| Formula | Space group | Functional | Hole mass (harmonic mean over directions) [m_e] |
|---|---|---|---|
| SeO2 | C2/c | r2SCAN+D3(BJ) | 1.565 |